First-principles data

| Compound | Symmetry | Theory | Optical dielectric constant (real part, 633 nm) | Imaginary part of the relative permittivity at 633 nm |
|---|---|---|---|---|
| YNiPb | Pnma, orthorhombic | DFT-r2SCAN | 3.1 | 15 |